First-principles data

Task: estimate the r2SCAN result for IrBiP [P21/c].
Answer: rms displacement along one axis at 298 K (Ir) 0.054 Å, rms displacement along one axis at 298 K (Bi) 0.062 Å and rms displacement along one axis at 298 K (P) 0.063 Å

Task: estimate the r2SCAN result for Ba2ErSbO6 [Fm-3m].
Answer: rms displacement along one axis at 298 K (Ba) 0.081 Å, rms displacement along one axis at 298 K (Er) 0.056 Å, rms displacement along one axis at 298 K (Sb) 0.049 Å and rms displacement along one axis at 298 K (O) 0.094 Å

Q: What does r2SCAN+rVV10 give for SnSbSe3 [P21/m]?
A: The rms displacement along one axis at 298 K (Sn) is 0.126 Å, the rms displacement along one axis at 298 K (Sb) is 0.122 Å and the rms displacement along one axis at 298 K (Se) is 0.125 Å.

Task: estimate the r2SCAN result for MgZnO2 [P3m1].
Answer: rms displacement along one axis at 298 K (Mg) 0.082 Å, rms displacement along one axis at 298 K (Zn) 0.085 Å and rms displacement along one axis at 298 K (O) 0.080 Å

Task: estimate the r2SCAN result for trigonal Ba3Hf2ZrO9 [No. 164].
Answer: rms displacement along one axis at 298 K (Ba) 0.082 Å, rms displacement along one axis at 298 K (Hf) 0.052 Å, rms displacement along one axis at 298 K (Zr) 0.054 Å and rms displacement along one axis at 298 K (O) 0.095 Å

Task: estimate the r2SCAN+U result for orthorhombic erbium chromite.
Answer: rms displacement along one axis at 298 K (Er) 0.062 Å, rms displacement along one axis at 298 K (Cr) 0.052 Å and rms displacement along one axis at 298 K (O) 0.070 Å

Task: estimate the r2SCAN result for cubic ThPb3 [No. 221].
Answer: rms displacement along one axis at 298 K (Th) 0.149 Å and rms displacement along one axis at 298 K (Pb) 0.127 Å

Task: estimate the r2SCAN result for Mg3BeAl8O16 [P63mc].
Answer: rms displacement along one axis at 298 K (Mg) 0.063 Å, rms displacement along one axis at 298 K (Be) 0.067 Å, rms displacement along one axis at 298 K (Al) 0.056 Å and rms displacement along one axis at 298 K (O) 0.061 Å

Task: estimate the r2SCAN result for rhombohedral AuCrS2 [No. 166].
Answer: rms displacement along one axis at 298 K (Au) 0.125 Å, rms displacement along one axis at 298 K (Cr) 0.073 Å and rms displacement along one axis at 298 K (S) 0.077 Å

Task: estimate the r2SCAN result for Sr3Ag2Fe2O5Se2 [I4/mmm].
Answer: rms displacement along one axis at 298 K (Ag) 0.156 Å, rms displacement along one axis at 298 K (Sr) 0.095 Å, rms displacement along one axis at 298 K (Fe) 0.074 Å, rms displacement along one axis at 298 K (O) 0.099 Å and rms displacement along one axis at 298 K (Se) 0.095 Å

Q: What does r2SCAN give for Dy3Ni13B2 [P6/mmm]?
A: The rms displacement along one axis at 298 K (Dy) is 0.077 Å, the rms displacement along one axis at 298 K (Ni) is 0.074 Å and the rms displacement along one axis at 298 K (B) is 0.075 Å.

Q: What does r2SCAN give for cubic Mn3Ni20P6 [No. 225]?
A: The rms displacement along one axis at 298 K (Mn) is 0.086 Å, the rms displacement along one axis at 298 K (Ni) is 0.083 Å and the rms displacement along one axis at 298 K (P) is 0.066 Å.

Task: estimate the r2SCAN result for CsH2PO2 [Pnma].
Answer: rms displacement along one axis at 298 K (Cs) 0.210 Å, rms displacement along one axis at 298 K (H) 0.352 Å, rms displacement along one axis at 298 K (P) 0.225 Å and rms displacement along one axis at 298 K (O) 0.251 Å

Q: What does r2SCAN give for rock-salt lutetium monosulfide?
A: The rms displacement along one axis at 298 K (Lu) is 0.087 Å and the rms displacement along one axis at 298 K (S) is 0.076 Å.

Task: estimate the r2SCAN result for monoclinic FeAsS (iron arsenic sulfide) [No. 14].
Answer: rms displacement along one axis at 298 K (Fe) 0.050 Å, rms displacement along one axis at 298 K (As) 0.058 Å and rms displacement along one axis at 298 K (S) 0.057 Å

Q: What does r2SCAN+rVV10 give for monoclinic Ca5MnSe6 [No. 12]?
A: The rms displacement along one axis at 298 K (Ca) is 0.096 Å, the rms displacement along one axis at 298 K (Mn) is 0.128 Å and the rms displacement along one axis at 298 K (Se) is 0.092 Å.